Calculated properties

Task: estimate the RPBE//rev-vdW-DF2 result for the reaction SiHCl3* → SiCl3* + H* on Mo(111) (remark: it probably has a faster way to split; the saddle is mainly another motion than the bond's breaking; further bonds break past the saddle).
Answer: energy of the transition state relative to the gas-phase reactant 0.23 eV

Q: What does r2SCAN+rVV10 give for Fe in place of Ti paired with a vacancy of O at the head-to-tail 90° domain wall on (101) in tetragonal PbTiO3 (charge +1, defect at (0.5, 0.5, 0.5) and (1, 0.5, 0.5) of the non-polar parent's cell, one defect per 89 Å² of wall) (remark: not checked against measurements; the periodic cell distorts the wall's potential step; uncorrected for its images' field, which can attract the wall)?
A: The binding energy to the wall (positive if they attract) is 0.023 eV and the size of its energy difference between the two domains is 0.498 eV.

Task: estimate the RPBE//rev-vdW-DF2 result for the CHNC* fragmentation step giving CH* + CN* on a CoSi(100) slab with an Co/Si mixed termination (remark: not checked against measurements).
Answer: reaction energy (each species adsorbed separately) -0.08 eV

Q: What does ωB97M-V//ωB97X-D3(BJ) give for the electron-induced loss of a singly charged oxygen cation from gas-phase MoO2(NH2)2 leaving neutral MoO(NH2)2 and 2 free electrons (remark: not checked against measurements; a ground state's spin is unsure)?
A: The thermochemical threshold energy at 0 K is 20.23 eV.

Task: estimate the PBEsol result for a periodic (111) heterostructure of alternating SrTiO3 and BaZrO3 perovskite layers (3 and 1 cation planes in turn, stress-free, space group P1) (remark: not checked against measurements; its symmetry isn't settled).
Answer: calculated band gap 2.26 eV

Task: estimate the r2SCAN+rVV10//rev-vdW-DF2 result for H elimination from adsorbed cyclo[CH(SiH3)CHCHCHCH] to adsorbed cyclo[CH(SiH2)CHCHCHCH] plus adsorbed H on the Si-terminated NiSi2(111) surface (remark: the same calculation in rev-vdW-DF2 missed its lab check).
Answer: activation barrier from the adsorbed reactant 1.47 eV and energy of the transition state relative to the gas-phase reactant -0.01 eV

Q: What does scalar-relativistic Hartree-Fock give for an isolated Al⁰–Sb⁰ atom pair (lowest electronic state found, classical scattering by the repulsive part of the potential, by centre-of-mass energy) (remark: not checked against measurements; the basis may hold a barely bound electron too tightly)?
A: The momentum-transfer cross section (at 3000 eV) is 0.567 Å².

Q: What does CCSD(T)//ωB97X-D3(BJ) give for the gas-phase dissociative ionization e⁻ + BCl2(SMe) → BCl(SMe)⁺ + Cl + 2 e⁻ (remark: not checked against measurements)?
A: The thermochemical threshold energy at 0 K is 11.91 eV.

Task: estimate the r2SCAN+rVV10 result for polar orthorhombic (Pca21) Hf0.5Zr0.5O2 with Ce on 6.25% of the cation sites ((001) film at 0% biaxial strain, one quasi-random Hf15Zr15Ce2O64 cell, single domain, axis 1 the long one and 3 along the polarization as counted from fluorite) (remark: not checked against measurements).
Answer: elastic constant C44 90 GPa, elastic constant C55 89 GPa and elastic constant C66 126 GPa

Q: What does HSE06 give for Cr on Zr's site in free-standing monolayer 1T-ZrSe2 (remark: depends on the cell's size; a hybrid suits the metal reservoir poorly; a lower bound, as the guest's own compounds aren't counted; not checked against measurements)?
A: The formation energy when neutral (Zr-rich, with Cr from bcc Cr) is 3.19 eV and the formation energy when neutral (Se-rich, with Cr from bcc Cr) is -1.51 eV.

Q: What does HSE06 give for polar orthorhombic (Pca21) Hf0.25Zr0.75O2 with Ce on 6.25% of the cation sites (stress-free, one quasi-random Zr23Hf7Ce2O64 cell, single domain, axis 1 the long one and 3 along the polarization as counted from fluorite) (remark: not checked against measurements)?
A: The elastic constant C11 is 345 GPa, the elastic constant C22 is 401 GPa, the elastic constant C33 is 395 GPa, the elastic constant C23 is 133 GPa, the elastic constant C13 is 103 GPa and the elastic constant C12 is 136 GPa.

Task: estimate the transition-state theory with Eckart tunneling on PW6B95-D3(BJ)//ωB97X-D3(BJ) result for the gas-phase formation of TiHF3 and SiF(CH3)3 from TiF4 and SiH(CH3)3 via ligand exchange (remark: not checked against measurements).
Answer: log10 of the rate constant in cm³ molecule⁻¹ s⁻¹ (100 °C, high-pressure limit) -26.0, log10 of the rate constant in cm³ molecule⁻¹ s⁻¹ (200 °C, high-pressure limit) -23.5, log10 of the rate constant in cm³ molecule⁻¹ s⁻¹ (300 °C, high-pressure limit) -21.8 and log10 of the rate constant in cm³ molecule⁻¹ s⁻¹ (400 °C, high-pressure limit) -20.6

Q: What does HSE06 (relaxed in HSE06) give for interstitial H in amorphous In-Ga-Zn oxide (In:Ga:Zn = 2:1:2) (mean over sites) (remark: a learned potential made the glass; not checked against measurements; the RPA puts such levels lower in energy; some of its traps are shallow in r2SCAN, and may ionise in a larger cell)?
A: The transition level below conduction band (+1/-1) is -0.76 eV and the transition level below conduction band (+1/-1, after any downhill hop at each charge) is -0.76 eV.

Q: What does r2SCAN+rVV10 give for polar Pca2₁ ZrO2 containing Ca on 3.12% of cation sites together with compensating O-site vacancies on 1.56% of O sites (clamped to the polar phase's (111) plane at +1% biaxial strain, in its own lowest orientation, one quasi-random Zr31CaO63 cell)?
A: The effective coordination number of Ca is 6.0, the mean bond length of Ca is 2.310 Å, the effective coordination number of Zr is 6.6, the mean bond length of Zr is 2.148 Å, the effective coordination number of O is 3.4 and the mean bond length of O is 2.150 Å.

Task: estimate the rev-vdW-DF2 result for CH3CCH adsorbed on the Rh (111) facet.
Answer: shortest bond from adsorbate C to surface Rh 2.00 Å, C-H bond length within the adsorbate 1.10 Å and longest C-C bond length within the adsorbate 1.50 Å

Q: What does G₀W₀@r2SCAN + r2SCAN relaxation energies give for a Ni substitutional on Sn in rutile tin(IV) oxide (remark: less sure for a partly filled d or f shell; the host's gap may be too narrow; not converged with the cell's size; not checked against measurements)?
A: The transition level above valence band (0/-1) is 2.12 eV.

Q: What does DD-PBE0 on HSE06 geometries give for interstitial O next to interstitial O in alpha-Al2O3 in R-3c (charge +2, spin 1, about C1 symmetry)?
A: The net spin on all the Al atoms is -0.02 electrons and the net spin on all the O atoms is 2.02 electrons.

Q: What does r2SCAN+rVV10//rev-vdW-DF2 give for SiH3 adsorbed on the F-precovered (14.5 nm⁻²), Si-terminated (112) surface of tetragonal MoSi2 (1.24 nm² cell) (remark: the same calculation in rev-vdW-DF2 missed its lab check on clean surfaces; the surface itself rearranges; the layer rearranges into a higher form than its reference, and a lower one may exist; an adsorbed state may be short-lived; the layer has a lower arrangement that the search missed; may include a further rebuilding of the surface)?
A: The formation energy (against SiH4(g) and H2(g)) is -0.05 eV and the change in adsorption energy from the clean surface (positive if weaker) is 0.80 eV.

Task: estimate the RPBE//rev-vdW-DF2 result for the conversion of adsorbed CH3N(CH2)CHCN(CH3)CH3 and adsorbed oxygen into adsorbed CH3N(CH)CHCN(CH3)CH3 and adsorbed OH on Co(0001) (remark: not checked against measurements).
Answer: reaction energy (each species adsorbed separately) 0.20 eV

Q: What does r2SCAN with semicore states give for an O atom (bonded to 1 Ga and 3 Zn at 1.86 to 2.22 Å) in amorphous In-Ga-Zn oxide (In:Ga:Zn = 4:2:3) (defect-free, quenched sample 2) (remark: such values missed their lab check; a learned potential made the glass)?
A: The quadrupole coupling C_Q of ¹⁷O is 3.31 MHz.

Task: estimate the r2SCAN + Landauer transport result for the (213) twin boundary in θ-CuAl2 (remark: this method missed its lab check on pure metals' clean boundaries; may include another fault beside the boundary).
Answer: specific resistance 0.652 fΩ m², mean electron reflection probability 39.3 % and Landauer conductance per area 0.6027 ×10¹⁵ S/m²

Q: What does B3LYP-D4/C-PCM with no outer waters give for [GaF(H2O)5]²⁺ in aqueous solution (octahedral, singlet)?
A: The highest harmonic wavenumber is 3793 cm-1.

Q: What does CCSD(T)//PBE0-D3(BJ) give for the gas-phase reaction HfF4 + H2O → HfF3(OH) + HF (remark: not checked against measurements)?
A: The reaction enthalpy at 298 K is 39.0 kJ/mol.

Task: estimate the binary-encounter-Bethe (BEB) theory on Hartree-Fock orbitals with an ωB97M-V threshold result for gaseous SiF3(OH) (name: trifluoro(hydroxy)silane) (remark: not checked against measurements).
Answer: total electron-impact ionization cross section at 15 eV 0.0503 Å², total electron-impact ionization cross section at 20 eV 0.485 Å², total electron-impact ionization cross section at 30 eV 2.44 Å², total electron-impact ionization cross section at 50 eV 4.74 Å², total electron-impact ionization cross section at 70 eV 5.79 Å² and total electron-impact ionization cross section at 100 eV 6.31 Å²

Task: estimate the LAK on r2SCAN geometries result for an O atom (bonded to 1 In, 1 Ga and 2 Zn; to 1 In, 1 Ga and 1 Zn without the defect; 2.77 Å from the defect) at an O vacancy holding two H (charge +2; as one H on metal and a hydroxyl; the missing O was bonded to 1 In, 1 Ga and 2 Zn; nearest metals Zn at 1.7 Å, Ga at 2.0 Å, Zn at 2.1 Å, In at 3.0 Å and Ga at 3.4 Å) in amorphous InGaZnO_x (In/Ga/Zn molar ratio 3/1/2) (remark: such values missed their lab check; a learned potential made the glass; includes a lasting rearrangement of the glass).
Answer: quadrupole coupling C_Q of ¹⁷O -2.40 MHz

Task: estimate the RPBE on r2SCAN geometries result for Ag interstitial in a-Ta2N (relaxed from the largest voids, mean over sites) (remark: not checked against measurements; a learned potential made the glass).
Answer: solution energy (against bulk Ag) 1.18 eV

Task: estimate the r2SCAN-D4//ωB97X-D3(BJ) result for gaseous B(OiPr)3 (name: triisopropoxyborane) (remark: not checked against measurements).
Answer: vertical ionization energy 9.08 eV and adiabatic ionization energy (the cation is rearranged) 8.54 eV

Q: What does RPBE//rev-vdW-DF2 give for the reaction of adsorbed SiN(CH3)2 with adsorbed H to give adsorbed HN(CH3)2 and adsorbed Si on the Si-terminated (110) surface of Mo5Si3 (remark: not checked against measurements)?
A: The reaction energy (each species adsorbed separately) is 1.00 eV.

Q: What does r2SCAN + Kubo-Greenwood on PBEsol geometries give for randomly distributed substitutional Si on W sites in pentatungsten trisilicide (W5Si3) in I4/mcm, tetragonal (6.2 per 100 lattice sites, or 10% of the W sites, atoms at rest, averaged over directions) (remark: not checked against measurements; spin-orbit coupling, which is left out, would probably raise it)?
A: The residual resistivity is 136 μΩ cm and the residual resistivity per defect concentration is 22 μΩ cm per % of sites.

Task: estimate the PBEsol result for ZrO2 in the tetragonal P42/nmc structure with Sr replacing 3.12% of the cations, charge-balanced by vacancies on 1.56% of the O sites (clamped to the polar phase's (001) plane at -3% biaxial strain, in its own lowest orientation, one quasi-random Zr31SrO63 cell) (remark: the same calculation in r2SCAN+rVV10 missed its lab check).
Answer: mean static permittivity (at fixed strain) 41.8, static permittivity normal to the film (at fixed strain, with its fourfold axis along the film's normal) 21.3, lowest principal static permittivity (at fixed strain) 21.3, middle principal static permittivity (at fixed strain) 46.6 and highest principal static permittivity (at fixed strain) 57.4

Task: estimate the CCSD(T)//ωB97X-D3(BJ) result for electron-attachment-induced CO loss from gas-phase Ir(SiH3)(CO)2 giving Ir(SiH3)(CO)⁻ (remark: not checked against measurements; includes a large, rough spin-orbit shift).
Answer: thermochemical threshold energy at 0 K -0.10 eV

Q: What does r2SCAN+rVV10 give for Al0.75Sc0.25N (wurtzite), Y content 8.33% of cation sites (stress-free, one quasi-random Al32Sc12Y4N48 cell, uniform polarization reversal through the layered hexagonal structure)?
A: The spontaneous polarization (half the charge switched along c) is 108.7 μC/cm², the mean travel of the anions relative to the cations is 1.059 Å and the effective charge of an anion over its travel is -3.01 e.